Computed values

compound	symmetry	system	functional	E_surf [J/m^2]
(101) tetragonal V5MoMn4 surface	P4/mmm, No. 123	11.3 Å slab	MACE-MPA-0 (machine-learned potential)	3.03